compound  symmetry  method  theoretical density [g/cm3]  signed distance to the hull of all other phases (positive above) [meV/atom]  cohesive energy of the solid [eV per atom]
ordered Sn0.25Ge0.75Te  R3m, #160  r2SCAN+rVV10  6.10  38  3.29